Calculated properties

compound, case, theory, remark, result
interstitial C at the Σ7 (321)[-111] symmetric tilt grain boundary in CsCl-type RuAl, "site of lowest segregation energy, one solute atom per 1.00 nm²", r²SCAN, -, solute-to-nearest-Ru distance for the C solute 1.97 Å; solute-to-nearest-Al distance for the C solute 2.05 Å; Bader charge of the C solute -1.45 e; C solute Voronoi volume 8.1 Å^3
interstitial C at the coincidence interface of tetragonal MoSi2(110) with Ru(0001), "ground-state site, 1 solute atom / 1.24 nm², 7:19 surface-cell match, in-plane rotation 4.2°, strain in Ru 1.6% and 1.3%", r²SCAN, "an idealized interface, with no sites tried inside the Ru", solute-to-nearest-Ru distance for the C solute 1.94 Å; solute-to-nearest-Si distance for the C solute 1.96 Å; solute-to-nearest-Mo distance for the C solute 2.08 Å; Bader charge of the C solute -1.29 e; C solute Voronoi volume 8.8 Å^3
interstitial C at the coincidence interface of RuAl(110) with Ti-terminated TiN(111), "most stable site, one solute atom per 1.64 nm², matched at 13:21 surface cells, rotated by 11.3°, TiN strained by 1.7% and -1.2%", r²SCAN, "an idealized interface, with no sites tried inside the TiN", solute-to-nearest-Ru distance for the C solute 1.96 Å; solute-to-nearest-Al distance for the C solute 1.98 Å; solute-to-nearest-Ti distance for the C solute 2.05 Å; Bader charge of the C solute -1.80 e; C solute Voronoi volume 8.6 Å^3
"C-segregated Ru(0001)/TaN(0001) coincidence interface, with TaN in the WC prototype and N-terminated", "lowest-energy site, one solute atom per 1.01 nm², 16:13 surface unit cell match, twist angle 13.9°, TaN strain 2.2% and 2.2%", r²SCAN, "an idealized interface, with no sites tried inside the TaN", solute-to-nearest-Ru distance for the C solute 1.96 Å; Bader charge of the C solute -0.84 e; C solute Voronoi volume 8.2 Å^3